HSE gives the C_O–H_i center in o-HfO2 in Pca21, no. 29 (ground-state configuration in each charge state) (remark: not checked against measurements) a lowest principal elastic dipole moment at charge +1 and E_F = E_v (positive sign: defect expands the lattice) of 3.4 eV, a middle principal elastic dipole moment at charge +1, Fermi level at VBM (sign convention: positive expands the crystal) of 8.3 eV and a largest principal value of the elastic dipole tensor in charge state +1 with the Fermi level at the VBM (positive for lattice expansion) of 15.5 eV.

DD-r²SCAN predicts that a Mg_Hf center in HfZrO4 in Pc, no. 7 (ordered alloy, ground-state structure in each charge state) (remark: the supercell may bias an open shell's anisotropy; not checked against measurements) has a lowest principal elastic dipole moment at charge -1 and E_F = E_v (positive sign: defect expands the lattice) of -2.0 eV, a middle principal elastic dipole moment at charge -1, Fermi level at VBM (sign convention: positive expands the crystal) of 2.6 eV and a largest principal value of the elastic dipole tensor in charge state -1 with the Fermi level at the VBM (positive for lattice expansion) of 5.1 eV.

r²SCAN predicts that the O_N–O_i center in beta-Si3N4 (ground-state configuration in each charge state) (remark: not checked against measurements) has a lowest principal elastic dipole moment at charge -3 and E_F = E_v (positive sign: defect expands the lattice) of -0.7 eV, a middle principal elastic dipole moment at charge -3, Fermi level at VBM (sign convention: positive expands the crystal) of 5.5 eV and a largest principal value of the elastic dipole tensor in charge state -3 with the Fermi level at the VBM (positive for lattice expansion) of 21.9 eV.

DD-r²SCAN gives an O_C center in cubic diamond (C) (ground-state configuration in each charge state) a lowest principal elastic dipole moment at charge +1 and E_F = E_v (positive sign: defect expands the lattice) of 0.2 eV, a middle principal elastic dipole moment at charge +1, Fermi level at VBM (sign convention: positive expands the crystal) of 0.2 eV and a largest principal value of the elastic dipole tensor in charge state +1 with the Fermi level at the VBM (positive for lattice expansion) of 23.0 eV.

DD-r²SCAN gives interstitial W in alpha-Al2O3 in R-3c (in its lowest form at each charge) (remark: the same atoms are lower as another defect; a doubtful state; not checked against measurements) a lowest principal elastic dipole moment at charge +4 and E_F = E_v (positive sign: defect expands the lattice) of 28.2 eV, a middle principal elastic dipole moment at charge +4, Fermi level at VBM (sign convention: positive expands the crystal) of 28.2 eV and a largest principal value of the elastic dipole tensor in charge state +4 with the Fermi level at the VBM (positive for lattice expansion) of 68.0 eV.

DD-r²SCAN gives the H_i–O_i center in monoclinic Ga2O3 (ground-state configuration in each charge state) (remark: not checked against measurements) a lowest principal elastic dipole moment at charge -1 and E_F = E_v (positive sign: defect expands the lattice) of 14.5 eV, a middle principal elastic dipole moment at charge -1, Fermi level at VBM (sign convention: positive expands the crystal) of 21.0 eV and a largest principal value of the elastic dipole tensor in charge state -1 with the Fermi level at the VBM (positive for lattice expansion) of 21.6 eV.

RPBE predicts that Nb on Co's site next to a vacancy of Co in fluorite-type CoSi2 in Fm-3m (in the lowest form on its migration path) (remark: a rival form or path lies close; not checked against measurements) has a lowest eigenvalue of the elastic dipole tensor (positive for lattice expansion) of 6.3 eV, a middle principal value of the elastic dipole tensor P_ij (positive = expands the crystal) of 11.0 eV and a largest eigenvalue of the defect force-dipole tensor (positive when the defect expands the lattice) of 11.3 eV.

DD-r²SCAN gives Sr on Ga's site in wurtzite GaN in P63mc (in its lowest form at each charge) (remark: not checked against measurements) a lowest principal elastic dipole moment at charge +1 and E_F = E_v (positive sign: defect expands the lattice) of 17.7 eV, a middle principal elastic dipole moment at charge +1, Fermi level at VBM (sign convention: positive expands the crystal) of 22.9 eV and a largest principal value of the elastic dipole tensor in charge state +1 with the Fermi level at the VBM (positive for lattice expansion) of 23.0 eV.